Simulation summary

Compound  Space group  Case  Theory  Remark  Result
rhombohedral CoSc7Br12  #148  mobile holes (h⁺)  r2SCAN + spin-orbit coupling  The undoped crystal's own electrons and holes change the coefficient by 10 μV/K or more up to 10¹⁹ per cm³ at 300 K, up to 10²¹ at 600 K and up to 10²¹ at 900 K, and the second set's often at heavier doping and lower temperature too. Those values hang on the gap, and on giving electrons and holes the same relaxation time. r2SCAN usually makes a gap too narrow. HSE06 gives these bands a gap of 0.64 eV  Seebeck coefficient α for a doping density of 1e+18/cm³ at 600 K 157 μV K⁻¹; Seebeck coefficient α for a doping density of 1e+19/cm³ at 600 K 160 μV K⁻¹; Seebeck coefficient α for a doping density of 1e+20/cm³ at 600 K 182 μV K⁻¹; Seebeck coefficient α for a doping density of 1e+21/cm³ at 600 K 168 μV K⁻¹
orthorhombic Zr3O3N2  #36  at 600 K  DFT (r2SCAN)  -  ω at 50% κ_ph accumulation (100 nm grains) 87 cm-1; ω at 90% κ_ph accumulation (100 nm grains) 303 cm-1
CuCd2GaTe4  I-42m  -  r2SCAN+rVV10  -  gravimetric heat capacity (T = 300 K) 0.224 J/g·K
orthorhombic SrCaSi  #62  electrons in the conduction band  r2SCAN + spin-orbit coupling  The undoped crystal's own electrons and holes change the coefficient by 10 μV/K or more up to 10¹⁹ per cm³ at 900 K, and the second set's often at heavier doping and lower temperature too. Those values hang on the gap, and on giving electrons and holes the same relaxation time. r2SCAN usually makes a gap too narrow. HSE06 gives these bands a gap of 0.86 eV  Seebeck coefficient α for a doping density of 1e+18/cm³ at 300 K -365 μV K⁻¹; Seebeck coefficient α for a doping density of 1e+19/cm³ at 300 K -178 μV K⁻¹; Seebeck coefficient α for a doping density of 1e+20/cm³ at 300 K -53 μV K⁻¹; Seebeck coefficient α for a doping density of 1e+21/cm³ at 300 K -43 μV K⁻¹
tetragonal AgCd2GaS4  #121  electrons in the conduction band  r2SCAN + spin-orbit coupling  -  Seebeck coefficient α for a doping density of 1e+18/cm³ at 600 K -359 μV K⁻¹; Seebeck coefficient α for a doping density of 1e+19/cm³ at 600 K -175 μV K⁻¹; Seebeck coefficient α for a doping density of 1e+20/cm³ at 600 K -56 μV K⁻¹
trigonal Ag2FeInO4  #164  -  r2SCAN+U  -  Ag RMS displacement per axis at 298 K 0.109 angstrom; Fe RMS displacement per axis at 298 K 0.079 angstrom; In RMS displacement per axis at 298 K 0.073 angstrom; O RMS displacement per axis at 298 K 0.082 angstrom
weberite-type Sm3TaO7  #20  -  DFT (r2SCAN)  -  largest electro-optic tensor element r_ij 0.62 pm/V; maximum electro-optic figure of merit n³r 5.50 pm/V; maximum electro-optic figure of merit n³r/ε (ε along the field) 0.24 pm/V
C2H3O7PU  P21/c  -  r2SCAN+rVV10  -  u_rms(C) along a at 298 K 0.132 angstrom; rms displacement u_rms of C along [010] at T = 298 K 0.111 angstrom; square root of the c-axis mean-square displacement (MSD) of C at 298 K 0.114 angstrom; u_rms(P) along a at 298 K 0.071 angstrom; rms displacement u_rms of P along [010] at T = 298 K 0.078 angstrom; square root of the c-axis mean-square displacement (MSD) of P at 298 K 0.111 angstrom